First-principles data

Crystal & System & Method & Remark & Result \\
\hline
HfO2/In-terminated InP(001) & O atom (bonded to 3 Hf at 2.04 to 2.09 Å; 5.0 Å into the amorphous HfO2 from the interface) in a stack & HSE06 ΔSCF & atoms' shifts narrowly missed their lab check; one small model of the interface & O 1s chemical shift from the average binding energy in the bulk-like region of the amorphous HfO2 -0.07 eV \\
α-cristobalite SiO2(101) surface with 4.9 single silanol groups per nm² & O atom (in C10H12HfLaO3; bonded to Hf and La; accepting an H bond from O) of the adsorbed product of the step Hf-O-H* + LaCp3 → Hf-O-La(C5H5)2* + CpH (earlier: HfCl4 binds at O-H and loses Cl as HCl, then H2O replaces the grafted group's Cl with OH, releasing HCl (three times)), surface concentration Γ = 0.61 nm⁻² & HSE06 ΔSCF on r2SCAN+rVV10 geometries & not checked against measurements; the product may have lower forms & shift in O 1s core ionisation energy relative to oxygen attached to 2 H in H2O gas -4.45 eV \\
amorphous In-Ga-Zn oxide (In:Ga:Zn = 2:1:2) & O atom (neighbours Ga at 1.82 Å (which has 5 O), Zn at 1.87 Å (4 O), Zn at 1.95 Å (5 O)), defect-free, quenched sample 2 & HSE06 ΔSCF on r2SCAN geometries & not checked against measurements; a learned potential made the glass & E_B(O 1s) − ⟨E_B(O 1s, defect-free film)⟩ -0.19 eV \\
bare Co(0001) & O atom (bonded to C, and to Co of the surface; one of 3 alike) of intact adsorbed Mo(CO)6, coverage 1.19 per nm² & PBEsol ΔSCF on r2SCAN+rVV10 geometries & not checked against measurements; at best metastable, as a reacted form is lower & shift in oxygen 1s binding energy, referred to the vacuum level by adding the adsorbate-free surface's work function, from that of oxygen bonded to carbon in molybdenum hexacarbonyl vapor -3.77 eV \\